Calculated properties

low-cristobalite SiO$_{2}$ (101) facet terminated by single silanols at 4.9/nm², Ta atom (in C6H21HfN3O4Ta; bonded to 4 O, and to 2 O of the surface) of the adsorbed product of the step Ta-O-H* + Hf(NMe2)4 → Ta-O-Hf(NMe2)3* + HNMe2 (earlier: TaCl5 binds at O-H and loses Cl as HCl, then H2O replaces the grafted group's Cl with OH, releasing HCl (four times)), adsorbate coverage of 0.61 per nm² by r²SCAN+rVV10 (remark: the product may have lower forms) => shortest Ta-O bond distance 1.83 Å, max. Ta-O bond distance 2.00 Å, shortest adsorbate–surface Ta–O distance 1.95 Å, d$_{max}$(Ta–O_surf) 2.64 Å, height z (z = 0 at the top heavy atom of the adsorbate-free surface) 1.4 Å
InGaZnO$_{4}$ in a low-density amorphous state at 5.53 g/cm³, O atom (bonded to 1 In and 2 Ga; 2.90 Å from the defect) at an O vacancy holding one H (charge -1; as H on metal; the missing O was bonded to 3 In and 1 Ga; nearest metals Ga at 1.9 Å, In at 2.6 Å, In at 2.7 Å, In at 3.1 Å and Ga at 3.2 Å) by r2SCAN meta-GGA (remark: such values missed their lab check; a learned potential made the glass; metals trap two of the electrons, and in HSE06 such forms are almost never as stable as charge +1; includes a lasting rearrangement of the glass) => C_Q(¹⁷O) 4.09 MHz, quadrupole asymmetry parameter η 0.13